Within SevenNet-0 (machine-learned potential), Mg$_{4}$ZrAg$_{5}$ in P4/mmm, no. 123 is found to have a lowest zone-center optical phonon frequency (negative if imaginary) of 38.13 cm-1.
Sr$_{2}$AuSn in Amm2, no. 38 was studied in PBEsol, where its lowest zone-center optical phonon frequency (negative if imaginary) equals 47.23 cm-1.
Within MACE-MPA-0 (machine-learned potential), PtCuPO$_{2}$ in Cmc2$_{1}$, no. 36 is found to have a lowest zone-center optical phonon frequency (negative if imaginary) of 59.78 cm-1.
Within rVV10, C$_{4}$H$_{4}$O$_{2}$ in P$\bar{1}$, no. 2 (P = 2 GPa) is found to have a lowest zone-center optical phonon frequency (negative if imaginary) of 87.98 cm-1.
Ca$_{3}$Sc$_{2}$HfO$_{9}$ in P$\bar{3}$m1, no. 164 was studied in MACE-MPA-0 (machine-learned potential), where its lowest zone-center optical phonon frequency (negative if imaginary) equals -191.7 cm-1.
Within PBEsol, Mg$_{3}$CdF$_{8}$ in Cmmm, no. 65 is found to have a lowest zone-center optical phonon frequency (negative if imaginary) of 63.88 cm-1, a direction-averaged optical dielectric constant of 2.161 and a direction-averaged n(0) of 1.470.
Ta$_{3}$Co$_{3}$Cu$_{4}$ in P3m1, no. 156 was studied in EAM (force field), where its lowest zone-center optical phonon frequency (negative if imaginary) equals 26.43 cm-1.
Within HSE06, RbVN$_{2}$ in Fd$\bar{3}$m, no. 227 is found to have a lowest zone-center optical phonon frequency (negative if imaginary) of -48.81 cm-1.
Within PBEsol, SiSn in F-43m (+0.75% biaxial strain in the (111) plane) is found to have a lowest zone-center optical phonon frequency (negative if imaginary) of 339.3 cm-1.
TaNbN in P4/nmm, no. 129 was studied in BEEF-vdW, where its lowest zone-center optical phonon frequency (negative if imaginary) equals 95.36 cm-1.
SnPtTe4 in Imma was studied in PET-OMat-S (machine-learned potential), where its lowest zone-center optical phonon frequency (negative if imaginary) equals 42.53 cm-1.
Hf$_{2}$Co$_{6}$B in Fm$\bar{3}$m, no. 225 was studied in MACE-MPA-0 (machine-learned potential), where its lowest zone-center optical phonon frequency (negative if imaginary) equals 76.99 cm-1.